DFT results

Compound & Symmetry & System & Method & Remark & Result \\
\hline
SrF2 & Fm-3m & cleavage on the (111) plane, fluorite-type structure, cut between atomic planes 1.67 Å apart, with F outermost on both sides & r2SCAN & not checked against measurements & relaxed work of separation W$_{sep}$ in the 1×1 surface cell (both surfaces combined) 0.881 J m-2; ideal work of separation W$_{sep}$ to create two unrelaxed surfaces 0.888 J m-2; peak tensile stress in unrelaxed cleavage 7.82 GPa; critical opening δ$_c$ at peak cohesive stress 0.41 Å; unrelaxed work of separation per bond broken 0.16 eV \\
orthorhombic Hf0.5Zr0.5O2(100) on amorphous SiO2 & - & Si atom (bonded to 4 O at 1.61 to 1.74 Å and 1 H at 1.62 Å; bonded to the added H; 0.5 Å into the amorphous SiO2 from the interface) at interstitial H (charge -1; 0.4 Å into the amorphous SiO2 from the interface) in a stack & PBEsol ΔSCF on HSE06 geometries & atoms' shifts narrowly missed their lab check; one small model of the interface; the alloy is an ordered stand-in; the frozen core made Si's shifts 12% too large in test molecules & Si 2p chemical shift due to initial-state effects, relative to the same atom in the defect-free system -0.43 eV; ΔE$_B$^final(Si 2p), screening term only, vs. the same atom without the defect -0.23 eV \\
interstitial H near the HfO$_2$/GaN(0001) interface & - & 1.1 Å into the amorphous HfO2 from interface 1, the Ga face, (0001), of GaN against HfO2, bonded to 1 O at charge +1, bonded to 1 Ga + 1 Hf at charge -1 & HSE06 & one site in one model; the H stays a proton, with its electrons on the stack's own atoms & net spin moment, q = 0 1 μ_B; shortest bond distance from the H atom, to a neighbouring O, charge state 0 1.000 Å; IAO charge of the H atom, charge state 0 0.26 e; maximum Hirshfeld spin moment on a single atom (Hf), charge state 0 0.38 μ_B \\
a-InGaZnO (In:Ga:Zn = 4:1:1) & - & O atom (bonded to 3 In and 1 Zn at 2.08 to 2.34 Å), defect-free, quenched sample 5 & r²SCAN with semicore states & such values missed their lab check; a learned potential made the glass & C_Q (e²qQ/h) of ¹⁷O -2.77 MHz \\
one Cs atom on free-standing monolayer h-BN with a 21.8° tilt boundary of pentagons and heptagons, with N-N bonds & - & where it lands from above, in a periodic sheet of 96 atoms & HSE06+rVV10 on r²SCAN+rVV10 geometries & the cell has a second, opposite boundary & HOMO energy relative to the vacuum level on the atom's side -2.34 eV; E$_{LUMO}$ − E$_{vac}$ (atom side) -1.99 eV \\
GaN(10-10), with one NH2 on each top Ga and one H on each top N & - & reaction N-H* + Ga(NMe2)3 → N-Ga(NMe2)2* + HNMe2 (first ligand exchange), 0.99 nm² cell & r²SCAN+rVV10 & - & TS distance between the H and N atoms that become bonded 1.33 Å; TS distance between the Ga and N atoms that become bonded 1.97 Å; R(N-H) in the transition-state geometry, bond broken 1.35 Å; R(Ga-N) in the transition-state geometry, bond broken 1.98 Å; lower bound on the magnitude of the imaginary frequency at the transition state 1196 cm⁻¹ \\
Si(100)-(2×1), with one H on each dimer atom & - & band of the bend of SiH bonded to three Si (6 modes per cell) at the reacting site after the step Si-H* + Hf(OMe)4 → Si-Hf(OMe)3* + MeOH, 1.2 nm² cell & rev-vdW-DF2 & not checked against measurements; the product may have lower forms & infrared band strength per cell for out-of-plane polarisation 1.3 km/mol \\
LaCl3(10-10) & - & ligand transfer Cl* + HI → I* + HCl, which hands I to a top La atom (originally bonded to 8 Cl), 1.96 nm² cell & RPBE//r²SCAN+rVV10 & not checked against measurements & E$_{ads}$ before reaction (negative = bound) 0.04 eV; ΔE (separated reactants → separated products) 0.31 eV; reaction energy from the separated reactants to the adsorbed products, before desorption 0.38 eV; product desorption energy -0.07 eV; net reaction energy including product desorption, relative to the separated reactants, for the lowest-energy surface form found 0.04 eV \\
a-InGaZnO (In:Ga:Zn = 2:1:2) & - & Ga atom (bonded to 3 O and 1 H; to 4 O without the defect; 1.54 Å from the defect) at an O vacancy holding one H (charge -1; as H on metal; the missing O was bonded to 1 In, 1 Ga and 1 Zn; nearest metals Ga at 1.5 Å, Zn at 1.9 Å, In at 2.0 Å, Zn at 3.4 Å and Zn at 3.7 Å) & LAK on r²SCAN geometries & such values missed their lab check; a learned potential made the glass; it may ionize in a larger cell; metals trap two of the electrons, and in HSE06 such forms are almost never as stable as charge +1 & ⁷¹Ga QCC (C_Q) -12.0 MHz \\
α-SiO$_2$(0001) (quartz) with 9.7 geminal Si–OH groups per nm² & - & C atom (in C2H6Al; bonded to 3 H and Al; one of 2 alike) of the adsorbed product of the step O-H* + AlMe3 → O-AlMe2* + CH4, coverage 0.70 per nm² & HSE06 ΔSCF on r²SCAN+rVV10 geometries & not checked against measurements; the product may have lower forms & C 1s XPS chemical shift vs. gas-phase Al(CH3)3 (its C bonded to 3 H and Al) -0.84 eV \\
In-Ga-O in the amorphous phase (In:Ga at. ratio 1:2) & - & O atom (bonded to 1 In and 2 Ga; 2.78 Å from the defect) at an O vacancy (charge 0; the missing O was bonded to 3 In and 1 Ga; nearest metals In at 1.7 Å, Ga at 2.1 Å, In at 2.3 Å, In at 2.4 Å and Ga at 3.0 Å) & r2SCAN & not checked against measurements; a learned potential made the glass; with the core hole its sign may differ & initial-state chemical shift of the O 1s binding energy from its mean in the defect-free film 0.38 eV; O 1s binding energy shift without final-state effects, relative to the same atom in the absence of the defect 0.16 eV \\
a-InGaZnO (In:Ga:Zn = 3:1:2) & - & O atom (bonded to 2 In, 1 Ga and 1 Zn; 2.67 Å from the defect) at interstitial H (charge -1; as H on metal; nearest metals In at 1.8 Å, Zn at 2.0 Å, Ga at 2.7 Å, In at 2.8 Å and Zn at 2.9 Å) & HSE06 on r²SCAN geometries & such values missed their lab check; a learned potential made the glass; usually not the lowest form at this charge; includes a lasting rearrangement of the glass & C_Q (e²qQ/h) of ¹⁷O -3.35 MHz \\
alpha-calcium fluoride & - & fluorine self-interstitial next to a sodium substitutional on calcium, in its lowest form at each charge & DD-r²SCAN & not checked against measurements & P$_{min}$ (q = 0), lowest principal value of the elastic dipole tensor P$_{ij}$ (P > 0 for expansion) 5.9 eV; middle principal value of the elastic dipole tensor P$_{ij}$ at q = 0 (positive = expands the crystal) 6.8 eV; highest principal component of the elastic dipole tensor, P$_{max}$ (charge state 0, positive for expansion of the host) 9.3 eV \\
the reaction MoF5* + SiI3* → MoF4* + SiFI3* on Si-terminated hexagonal MoSi2(10-11) & - & - & harmonic transition-state theory on optB88-vdW//rev-vdW-DF2 & the same calculation in rev-vdW-DF2 missed its lab check on barriers; the surface itself rearranges; the path's real top is probably higher; only an estimate, as no saddle converged & lg(k$_{rev}$/s⁻¹) at 300 °C, site-normalised, unit coverages 2.2 \\
GaAs (gallium arsenide) & F$\bar{4}$3m & Sn substituting for Ga at the As-core vacancy-type Frank partial dislocation, Burgers vector 1/3⟨111⟩, line along ⟨110⟩, fault plane (111), lowest core structure found, one defect per 16.0 Å of line & HSE06 on r²SCAN geometries & the same calculation in r2SCAN missed its lab check in Si; includes the potential of a charged line, which depends on the cell & binding energy to the dislocation (positive = attractive) at a Fermi level 0.26 eV above the VBM 0.38 eV; binding energy to the dislocation (positive = attractive) at a Fermi level 1.22 eV above the VBM 0.98 eV \\
initially bare anatase TiO2(001), after replacing 3.1 O per nm² by 2 F each & - & reaction O(surface) + 2 HF(g) → 2 F(surface) + H2O(g), 1.28 nm² cell & HSE06//r²SCAN+rVV10 & not checked against measurements; the starting surface has a lower form & mean reaction energy between zero coverage and this coverage -2.38 eV; average ΔE of reaction over the coverage range from 1.6 per nm² to the present coverage -1.70 eV \\
initially bare Al(110), then modified (added Br: 4.4 per nm²) & - & recoil ejection of Br from the surface, kick along the outward normal to the Br atom, which has 1 Br-Al bond to the surface and is outermost, 0.90 nm² cell at 0 K & r²SCAN+rVV10 on r²SCAN geometries & the same calculation in r2SCAN missed its lab check on differences between elements' cohesive energies & ΔE for removal of neutral Br to infinity (all atoms frozen) 3.42 eV \\
gas-phase abstraction Ru(CH2CHCH2)2(cod) + H → Ru(cyclo[CH2CH2CHCHCH2CHCHCH])(CH2CHCH2)2 + H2 & - & cod: 1,5-cyclooctadiene & PW6B95-D3(BJ)//ωB97X-D3(BJ) & the same calculation in ωB97M-V missed its lab check on activation energies & enthalpic barrier at 298 K from infinitely separated reactants along the doublet reaction path 4.3 kJ/mol \\
InAs & F-43m & in shear on (001) along [110], other stresses relaxed & RPBE & - & shear stress based on instantaneous area at a shear strain γ of 35% 5.67 GPa \\
adsorbate-free Co(0001) & - & band of the C-C stretch of CH bonded to two C (mixed with the bend of CH bonded to two C and Co; the highest in wavenumber of 4 such; 2 modes per cell) at the reacting site after the step aniline → NHPh* + H* (aniline dissociates at a bond to H), 0.8 nm² cell & rev-vdW-DF2 & not checked against measurements; the product may have lower forms & infrared band strength per cell for out-of-plane polarisation 0.8 km/mol \\
aqueous Al(OH)$_2$(H$_2$O)-AsH$_2$ + H$_3$PO$_4$ reaction (Al–As cleavage, AlAs cluster model) & - & 3 further explicit waters, etchant at 1 mol/L, a path on which the metal first binds the new group & ωB97M-V/SMD//B3LYP-D4 & this method missed its lab check; includes the metal's uptake of water; the metal may hold too few waters & electronic energy of the third intermediate, bond-intact adduct with a new group other than water on the metal, measured from the separated reactants -140.3 kJ/mol; TS4 electronic energy relative to infinitely separated reactants (Al-As bond scission) -135.2 kJ/mol; ΔE$_{el}$(separated reactants → product complex) -184.6 kJ/mol \\
diamond-cubic germanium & Fd$\bar{3}$m & substitutional rhodium, in its lowest form at each charge & DD-r²SCAN & - & P$_{min}$ (q = 0), lowest principal value of the elastic dipole tensor P$_{ij}$ (P > 0 for expansion) -4.9 eV; middle principal value of the elastic dipole tensor P$_{ij}$ at q = 0 (positive = expands the crystal) -3.8 eV; highest principal component of the elastic dipole tensor, P$_{max}$ (charge state 0, positive for expansion of the host) 3.5 eV \\
adsorbate-free Ta(110) & - & Si atom (in C3H9Si; bonded to 3 C, and to 3 Ta of the surface) of the adsorbed product of the step SiHMe3 → SiMe3* + H*, coverage 0.81 per nm² & RPBE ΔSCF on r²SCAN+rVV10 geometries & its lab check passed, but had no case like this; the product may have lower forms & binding energy of the Si 2p3/2 photoemission line (zero at the Fermi level, calibrated using one measured line) 99.85 eV \\
reaction Rh(acac)(cod)* → Rh(cyclo[CH2CH2CHCHCH2CHCHCH])(acac)* + H* on Rh(111) precovered with 23.5 B per nm² & - & 1.57 nm² cell, acac: acetylacetonate, cod: 1,5-cyclooctadiene & harmonic transition-state theory on RPBE//rev-vdW-DF2 & the surface itself rearranges; an adsorbed state may be short-lived; the layer has a lower arrangement that the search missed; the search may have missed a lower arrangement of the layer; may be too fast, as any rise to the separated fragments isn't counted & log10 k$_{fwd}$ (s⁻¹) at 200 °C -6.8; log10 k$_{fwd}$ (s⁻¹) at 300 °C -3.3; log10 k$_{fwd}$ (s⁻¹) at 400 °C -0.9 \\